Calculated properties

* rhombohedral Lu₂SI₂ [R3̄m, no. 166]: r2SCAN+rVV10, for its lowest face γ_s 0.13 J/m2, work function 3.36 eV
* orthorhombic Zr₃YN₄ [Cmmm, no. 65]: r2SCAN, for its lowest face γ_s 1.46 J/m2, work function 1.83 eV
* orthorhombic ZnSc₄S₂ [Cmcm, no. 63]: r2SCAN, for its lowest face γ_s 0.95 J/m2, work function 3.38 eV
* tetragonal MgCaSb [I4/mmm, no. 139]: r2SCAN+rVV10, for its lowest face γ_s 0.58 J/m2, work function 2.56 eV
* Zr3Si2 [P4/mbm]: r2SCAN, for its lowest face γ_s 1.96 J/m2, work function 3.94 eV
* Y2GaSn [P21/m]: r2SCAN+rVV10, for its lowest face γ_s 1.03 J/m2, work function 2.81 eV
* monoclinic HfSc₅N₄ [C2/m, no. 12]: r2SCAN+rVV10, for its lowest face γ_s 1.41 J/m2, work function 2.72 eV
* hexagonal Sn₄Cu₈Sr₃ [P6₃mc, no. 186]: r2SCAN, for its lowest face γ_s 0.85 J/m2, work function 3.30 eV